HISS gives Cl_O in low-density a-InGaZnO4 (5.24 g/cm³) (site-averaged value) (remark: a learned potential made the glass; not checked against measurements) a Fermi level, counted upwards from the conduction band minimum, at which the ion takes two electrons and parts into a neutral O vacancy and a distant ion (charge +1) of 0.21 eV.
HSE06 (relaxed in HSE06) predicts that Cl on O's site in amorphous In-Ga oxide (In:Ga = 2:1) (mean over sites) (remark: a learned potential made the glass; not checked against measurements; only 4 of 8 sites gave a value; the sites that gave a value needn't be typical; some of the neutral vacancies are shallow in r2SCAN, and may ionise in a larger cell) has a Fermi level, counted upwards from the conduction band minimum, at which the ion takes two electrons and parts into a neutral O vacancy and a distant ion (charge +1) of 0.72 eV.
HSE06 (relaxed in HSE06) predicts that F on O's site in amorphous Ga-Zn oxide (Ga:Zn = 1:1) (at an O site originally bonded to Ga at 1.85 Å, Ga at 1.89 Å, Zn at 1.97 Å) (remark: a learned potential made the glass; not checked against measurements; one site in one model; a lower form exists) has a Fermi level, counted upwards from the conduction band minimum, at which the ion takes two electrons and parts into a neutral O vacancy and a distant ion (charge +1) of 0.16 eV.
HSE06 (relaxed in HSE06) predicts that O-site Cl in amorphous In-Ga mixed oxide ([In]:[Ga] = 1:1) (oxygen site, original nearest neighbors: Ga 1.83 Å, In 2.11 Å, In 2.16 Å) (remark: a learned potential made the glass; not checked against measurements; one site in one model) has a Fermi level, counted upwards from the conduction band minimum, at which the ion takes two electrons and parts into a neutral O vacancy and a distant ion (charge +1) of 0.78 eV.